Computed values

We ran ωB97X-D3(BJ) on the reactant complex of the gas-phase protolysis Sb(N(CH3)2)3 + CH3OH → Sb(N(CH3)2)2(CH3O) + HN(CH3)2 (singlet) and found that its antimony–nitrogen distance for the bond that the reaction cleaves is 2.05 Å, its Mayer bond order of the reaction's scissile Sb–N bond is 0.80, its hydrogen–oxygen distance for the bond that the reaction cleaves is 0.98 Å, its Mayer bond order of the reaction's scissile H–O bond is 0.91, its d(Sb–O) for the bond formed by the reaction is 4.38 Å and its Mayer bond order (MBO) of the Sb–O bond created during the reaction is 0.00.